r2SCAN+rVV10 on rescaled rev-vdW-DF2 geometries run on Si-terminated Mo3Si(110) with one Mo atom 4.1 Å below the surface replaced by Hf (remark: the same calculation in rev-vdW-DF2 missed its lab check on pure metals) finished: E_sub (Hf replacing Mo, solid Hf and Mo as references) = -0.17 eV
r2SCAN+rVV10 on rescaled rev-vdW-DF2 geometries run on substitutional Sn impurity at a lattice site 2.2 Å beneath the (111) surface of Ir (remark: the same calculation in rev-vdW-DF2 missed its lab check on pure metals) finished: Sn-for-Ir substitution energy vs. α-Sn(s) and Ir(s) = 0.30 eV, segregation energy E_seg with respect to the same type of site at a depth of 4.4 Å (negative if this site is favoured) = -0.33 eV
RPBE on rescaled rev-vdW-DF2 geometries run on substitutional Hf impurity at a lattice site 3.9 Å beneath the (100) surface of Pd (remark: the same calculation in rev-vdW-DF2 missed its lab check on pure metals) finished: E_sub (Hf replacing Pd, solid Hf and Pd as references) = -4.03 eV
BEEF-vdW on rescaled rev-vdW-DF2 geometries run on substitutional C on one Si site 0.4 Å below the Si-terminated NbSi2(10-12) surface, C displaced from the lattice site after relaxation (remark: the same calculation in rev-vdW-DF2 missed its lab check on pure metals) finished: substitutional incorporation energy (C supplied by gaseous CH4 minus 2 H2, displaced Si going to crystalline Si) = 2.96 eV, segregation energy E_seg with respect to the same type of site at a depth of 4.1 Å (negative if this site is favoured) = -1.41 eV
BEEF-vdW on rescaled rev-vdW-DF2 geometries run on Ga-doped stepped Ru(10-15) (one dopant atom on the Ru site 2.3 Å below the surface) (remark: the same calculation in rev-vdW-DF2 missed its lab check on pure metals) finished: energy change on replacing one ruthenium atom with gallium drawn from gaseous GaH3 less 3/2 H2, the removed atom going to solid ruthenium = -1.74 eV, segregation energy E_seg with respect to the same type of site at a depth of 3.9 Å (negative if this site is favoured) = -0.24 eV
r2SCAN+rVV10 on rescaled rev-vdW-DF2 geometries run on one germanium atom incorporated on the cobalt sublattice of CoSi at 4.3 Å below the Co/Si-terminated (100) face (remark: the same calculation in rev-vdW-DF2 missed its lab check on pure metals; the slab may have a lower magnetic state; the clean slab may be magnetic) finished: Ge-on-Co substitutional formation energy E_form with chemical potentials from the elemental solids (Co ferromagnetic) = 3.64 eV
RPBE on rescaled rev-vdW-DF2 geometries run on substitutional Mo on one Si site 4.5 Å below the Si-terminated IrSi(011) surface, b < a < c setting (remark: the same calculation in rev-vdW-DF2 missed its lab check on pure metals; a whole plane shifted sideways, so it may depend on the slab's size) finished: E_sub (Mo replacing Si, solid Mo and Si as references) = 2.07 eV
r2SCAN+rVV10 on rescaled rev-vdW-DF2 geometries run on one platinum atom incorporated on the aluminum sublattice of IrAl at 2.2 Å below the Al/Ir-terminated (110) face (remark: the same calculation in rev-vdW-DF2 missed its lab check on pure metals) finished: E_sub (Pt replacing Al, solid Pt and Al as references) = 3.47 eV, segregation energy E_seg with respect to the same type of site at a depth of 4.4 Å (negative if this site is favoured) = -0.39 eV
r2SCAN+rVV10 on rescaled rev-vdW-DF2 geometries run on substitutional S impurity at a lattice site 2.2 Å beneath the (110) surface of W (remark: the same calculation in rev-vdW-DF2 missed its lab check on pure metals) finished: E_f(S_W) referenced to H2S(g) − H2(g) and solid W = 2.77 eV, segregation energy E_seg with respect to the same type of site at a depth of 4.4 Å (negative if this site is favoured) = 0.07 eV
RPBE on rescaled rev-vdW-DF2 geometries run on substitutional Al at the Ti site 3.1 Å below the Si/Ti-terminated TiSi(210) surface, axes b < c < a (remark: the same calculation in rev-vdW-DF2 missed its lab check on pure metals) finished: E_sub (Al replacing Ti, solid Al and Ti as references) = 2.44 eV, segregation energy E_seg with respect to the same type of site at a depth of 5.1 Å (negative if this site is favoured) = -0.20 eV
RPBE on r2SCAN geometries run on Ti-site Mg in amorphous TiN, site-averaged (remark: not checked against measurements; a learned potential made the glass) finished: site-substitution energy against elemental bulk Mg and Ti = 1.28 eV
r2SCAN+rVV10 on rescaled rev-vdW-DF2 geometries run on Sb in place of one Si atom in the top plane of the Si-terminated ZrSi2(021) surface, axes c < a < b (remark: the same calculation in rev-vdW-DF2 missed its lab check on pure metals) finished: energy change on replacing one silicon atom with antimony drawn from gaseous SbH3 less 3/2 H2, the removed atom going to solid silicon = -2.26 eV, segregation energy E_seg with respect to the same type of site at a depth of 5.6 Å (negative if this site is favoured) = -2.18 eV